DFT results

When cubic KSbF₆ is calculated with DFT (r2SCAN), the mean surface energy of the equilibrium shape is 0.15 J/m², the flatness of the equilibrium shape is 1, the elongation of the equilibrium shape is 1, the sphericity of the equilibrium shape is 0.90 and the formation energy of a 5 nm particle is -2.755 eV per atom.
When a dilute As impurity in WGe₂ [I4/mmm] is calculated with DFT (r2SCAN), the heat of solution of As on Ge's site is 0.29 eV, the heat of solution of As on Ge's site at saturation is 0.45 eV and the change of volume by one atom of As on Ge's site is 1.1 Å³.